At the r²SCAN level, CsSnI₂Br (space group Pmmm, No. 47) (relaxed from Pmmm) shows a formation energy of -1.25 eV/atom.
At the BLYP level, Ag₅BiO₅ (space group C2/m, No. 12) ((001) biaxial strain, ε = -0.8%) shows a density of states within about 0.4 eV of the Fermi level of 0.349 states/eV per atom.
At the PET-OMat-S (machine-learned potential) level, UIrAl (space group P6̄2m, No. 189) shows a formation energy of -0.67 eV/atom.
At the DFT-LDA level, Y₂Hf₂Co₃ (space group R3̄m, No. 166) (remark: doubtful: it includes the strain energy of another functional's geometry) shows a formation energy of -0.32 eV/atom.
According to HSE, Ti₃Ni₂AgAl₁₅ (space group Cm, No. 8) has a computed band gap of 0.00 eV.
At the r2SCAN+rVV10 level, ordered MoS₀.₅SeTe₀.₅ (space group P3m1, No. 156) (under biaxial strain of +3% in the (0001) plane, other dimensions fixed) shows an energy relative to the unstrained cell of 23.99 meV/atom and a mean in-plane stress, positive in tension of 5.933 GPa.
According to GGA-PBEsol, AuSbSn (space group R-3m) has a density of states within about 0.2 eV of the Fermi level of 0.393 states/eV per atom.
According to PET-OMat-S (machine-learned potential), Na₃Ga (space group P4/mmm, No. 123) (remark: doubtful: it relaxed to a cell whose proportions differ from the given one's by over 8%) has a volume of 28.9 Å³/atom.
At the PET-OMat-S (machine-learned potential) level, IrNi₂Sn (space group P4/mmm, No. 123) shows a formation energy of -0.11 eV/atom.
At the HSE06+D3 level, C₄H₈N₂O₂Se (space group P1̄, No. 2) ((010) biaxial strain, ε = +1%) shows a longest distance from Se to its first shell of neighbours of 1.931 Å and a strain normal to the (010) plane of -0.730 %.
According to GGA-PBEsol, Zr₈W (space group I4/mmm, No. 139) has a volume of 21.2 Å³/atom.
According to r²SCAN, Na₂Ba₂UO₂S₄ (space group P1̄, No. 2) (under biaxial strain of +4.5% in the (001) plane, other dimensions fixed) has a static dielectric constant of 13.1.